Computed values

* amorphous Ge–Si–Sb–S (50 at.% Ge, 6 at.% Si, 14 at.% Sb and 30 at.% S): r2SCAN+rVV10 (remark: a learned potential made the glass) density 4.30 g/cm^3
* amorphous Si80Mg20 oxynitride with 80% N: r2SCAN+rVV10 (remark: a learned potential made the glass) density 2.96 g/cm^3
* amorphous Y-Si-O-N (cation ratio Y:Si = 83:17, N/(N+O) = 0.43): r2SCAN+rVV10 (remark: a learned potential made the glass) density 4.89 g/cm^3
* amorphous Si67La19Al14 oxynitride with 60% N: r2SCAN+rVV10 (remark: a learned potential made the glass) density 3.82 g/cm^3
* amorphous Hf<sub>0.59</sub>La<sub>0.3</sub>Si<sub>0.11</sub>O<sub>x</sub>: r2SCAN+rVV10 (remark: a learned potential made the glass) density 7.546 g/cm^3, E-modulus 102.366 GPa, avg. CN of cations 6.240, mean bond distance 2.204 Å, energy of formation from the elements -3.680 eV/atom
* amorphous Si-B-O-N (cation ratio Si:B = 52:48, N/(N+O) = 0.1): r2SCAN+rVV10 (remark: a learned potential made the glass) density 2.051 g/cm^3, E-modulus 44.568 GPa, avg. CN of cations 3.468, mean bond distance 1.531 Å, energy of formation from the elements -2.542 eV/atom
* amorphous silicon titanium oxide (Ti/(Si+Ti) = 0.07): r2SCAN+rVV10 (remark: a learned potential made the glass) density 2.231 g/cm^3, E-modulus 66.300 GPa, avg. CN of cations 4.030, mean bond distance 1.635 Å, energy of formation from the elements -2.991 eV/atom
* amorphous Fe–W–B (79 at.% Fe, 7 at.% W and 14 at.% B): DFT (r2SCAN) (remark: a learned potential made the glass) density 8.61 g/cm^3
* amorphous Zr<sub>0.64</sub>Ti<sub>0.08</sub>Nb<sub>0.06</sub>Te<sub>0.22</sub>O<sub>x</sub>: r2SCAN+rVV10 (remark: a learned potential made the glass) density 5.29 g/cm^3
* amorphous Sb–Te–Se (25 at.% Sb, 21 at.% Te and 54 at.% Se): r2SCAN+rVV10 (remark: a learned potential made the glass) density 5.28 g/cm^3
* amorphous Si-Al-Ta-O-N (cation ratio Si:Al:Ta = 66:26:8, N/(N+O) = 0.35): a learned potential density 3.222 g/cm^3, atom density 78.532 atoms/nm³, cation coordination number (average) 4.128
* amorphous tantalum-tungsten-silicon (40 at.% Ta, 40 at.% W and 20 at.% Si): DFT (r2SCAN) (remark: a learned potential made the glass) density 15.3 g/cm^3
* amorphous As–Sb–Te (5 at.% As, 31 at.% Sb and 64 at.% Te): r2SCAN+rVV10 (remark: a learned potential made the glass) density 5.890 g/cm^3, E-modulus 21.925 GPa, average coordination number Z 2.687, mean bond distance 2.887 Å, energy of formation from the elements 0.027 eV/atom
* amorphous Si69Ta21Ti10 oxynitride with 29% N: a learned potential density 3.795 g/cm^3, atom density 71.676 atoms/nm³, cation coordination number (average) 4.289
* amorphous In<sub>0.68</sub>Si<sub>0.26</sub>Al<sub>0.06</sub>O<sub>x</sub>: r2SCAN+rVV10 (remark: a learned potential made the glass) density 5.52 g/cm^3
* amorphous Sb56Se44: r2SCAN+rVV10 (remark: a learned potential made the glass) density 5.541 g/cm^3, E-modulus 23.835 GPa, average coordination number Z 2.700, mean bond distance 2.730 Å, energy of formation from the elements -0.091 eV/atom